Computed values

Within r2SCAN+rVV10 with HSE06 band edges, LiPd(10-11) [P-6m2]/strontium metavanadate (001) [Pnma] (remark: this method failed a lab check: a barrier's change between two metals on one substrate) is found to have an n-type SBH of 0.57 eV and a p-type SBH of 3.64 eV.